Computed values

compound; symmetry; system; experiment; theory; remark; result
zinc-blende InP; F-43m; at 2 GPa; "InP (F-43m) at ambient pressure: Young's modulus 86 GPa, C11 101.1 GPa (298 K); InP (zincblende, F-43m) at ambient pressure: hole mass 0.6 m_e, shear modulus 36.5 GPa (isotropic polycrystal average), C12 58 GPa"; LDA; -; "hole mass (harmonic mean over directions) 0.132 m_e; shear modulus (Hill average) 33.64 GPa; Young's modulus (Hill average) 88.50 GPa; elastic constant C11 108.3 GPa; elastic constant C12 65.77 GPa"
ordered CuIn0.5Al0.5O2; R-3m; -; -; LDA; doubtful; hole mass (harmonic mean over directions) 1.285 m_e
O3-RhNaO2; -; -4.5% biaxial strain in the (0001) plane, other dimensions held; -; WC; -; "hole mass (harmonic mean over directions) 2.841 m_e; energy relative to the unstrained cell 54.92 meV/atom; mean in-plane stress, positive in tension -19.70 GPa"
B2SbP; P-4m2; -; -; MS2; -; "hole mass (harmonic mean over directions) 0.265 m_e; energy of mixing from BP and BSb in the F-43m structure 143.2 meV/atom"
AlInO3; R3m; -; -; PW91; doubtful; hole mass (harmonic mean over directions) 1.532 m_e
hexagonal CdSe; -; -2% biaxial strain in the (0001) plane; unstrained CdSe (P63mc): hole mass 0.6 m_e (density-of-states); PBEsol; -; "hole mass (harmonic mean over directions) 0.147 m_e; energy relative to the unstrained cell 6.151 meV/atom; mean in-plane stress, positive in tension -1.717 GPa"
zinc-blende BP; -; -; -; LDA; -; hole mass (harmonic mean over directions) 0.286 m_e
TiSiC2; P3m1; -; -; MS2; -; hole mass (harmonic mean over directions) 0.418 m_e
zinc-blende AlAs; F-43m; -; shear modulus 42.4 GPa, Young's modulus 116 GPa, C11 119.9 GPa (zincblende), C12 57 GPa, C44 59.5 GPa (zinc blende, 300 K); PBEsol; -; "hole mass (harmonic mean over directions) 0.230 m_e; shear modulus (Hill average) 39.41 GPa; Young's modulus (Hill average) 100.1 GPa; elastic constant C11 107.8 GPa; elastic constant C12 54.60 GPa; elastic constant C44 51.27 GPa"
AlYN2; P3m1; +3% biaxial strain in the (0001) plane, other dimensions held; -; LDA; doubtful; hole mass (harmonic mean over directions) 2.325 m_e
C; Fd-3m; +0.8% biaxial strain in the (001) plane; unstrained C (diamond, Fd-3m): hole mass 1.1 m_e (300 K); PBE; -; "hole mass (harmonic mean over directions) 0.341 m_e; energy relative to the unstrained cell 2.564 meV/atom; mean in-plane stress, positive in tension 8.882 GPa"
YRbS2; R-3m; -; -; PBEsol; -; "hole mass (harmonic mean over directions) 0.540 m_e; shear modulus (Hill average) 28.84 GPa; Young's modulus (Hill average) 71.71 GPa; elastic constant C11 90.31 GPa; elastic constant C12 24.88 GPa"